{"formula": "NaAlP2Se6", "case": "sheet", "xc": "r²SCAN", "calculated widest gap near the Fermi level [eV]": 2.624, "calculated gap between filled and empty levels [eV]": 2.624}